Computed values

According to HISS, V_Si + 3 H near the Si3N4/Si(001) interface (located in Si, interface 1 at a distance of 1.2 Å) (remark: one site in one model; includes a wider rearrangement of the stack; its rebonding leaves an atom further out short of a bond; a nearby site is lower; a lower state of another sort isn't counted; its depth differs with its charge; not checked against measurements) has a binding energy relative to 3 free H atoms (positive if bound), Fermi level at the VBM of Si of 8.96 eV.
According to HISS, a Si vacancy with added 3 H near the interface of nitrided SiO2 on 4H-SiC(11-20) (2.2 Å into the 4H-SiC from interface 1) (remark: one site in one model; the defect moves or rebonds away from this site; includes a wider rearrangement of the stack; not checked against measurements) has a total energy gain from adding 3 free H atoms, charge state +1 throughout of 11.10 eV, a total energy gain from adding 3 free H atoms, charge state 0 throughout of 12.32 eV and a binding energy (positive if bound) relative to 3 free H atoms (Fermi level at mid-gap of 4H-SiC) of 12.24 eV.
According to HSE, V_Si + 3 H near the Si4O5N2/Si(001) interface (located in Si, interface 1 at a distance of 3.4 Å) (remark: one site in one model; a nearby site is lower; a lower state of another sort isn't counted; not checked against measurements) has a total energy gain from adding 3 free H atoms, charge state +1 throughout of 9.51 eV, a total energy gain from adding 3 free H atoms, charge state -1 throughout of 9.29 eV, a binding energy relative to 3 free H atoms (positive if bound), Fermi level at the VBM of Si of 9.51 eV and a binding energy relative to 3 atomic H (positive if bound), EF = E_VBM + Eg of Si of 9.29 eV.